hydrogenated amorphous silicon, with 10% H (modelled as H12Si108), reaction Si-H + HCl → Si-Cl + H2 of one molecule with one Si-H bond, at one 1.5 Å bond picked as typical, with the attacked Si bonded to H at 1.50, Si at 2.33, Si at 2.35 and Si at 2.48 Å, and the leaving H to 1 Si; transition-state theory on r2SCAN+rVV10 (remark: not checked against measurements; a learned potential made the glass; some cells of the glass have a lower form; may be several orders of magnitude too high; no tunnelling or back reaction); log10 per-bond rate (s⁻¹, equilibrated with 1 bar of gas, 25 °C) -12.7
amorphous ternary oxide containing gallium and zinc in a mole ratio of 1 to 5, O atom (bonded to 2 Ga and 1 Zn; 3.37 Å from the defect) at interstitial H (charge +1; as a hydroxyl; nearest metals Zn at 2.4 Å, Zn at 2.6 Å, Zn at 3.1 Å, Ga at 3.1 Å and Zn at 3.1 Å); LAK on r2SCAN geometries (remark: such values missed their lab check; a learned potential made the glass); ¹⁷O quadrupole coupling constant (C_Q) 5.09 MHz